Crystal  Symmetry  Case  Method  Substitution energy [eV]
SrAg6As2  P4/mmm  Zn substituting for Ag (site 1 of 3), 1 in 24  DFT (r2SCAN)  -0.05
Cu2ZnSiS4  Pmn21  Sb substituting for Cu, 1 in 8  SevenNet-0 (machine-learned potential)  1.93